Computed values

According to LAK on r2SCAN geometries, a Ga atom (bonded to 4 O at 1.83 to 1.90 Å) in am-InGaZnO₄ (sample 1, generated by quenching, no defect introduced) (remark: such values missed their lab check; a learned potential made the glass) has a ⁷¹Ga QCC (C_Q) of -15.9 MHz.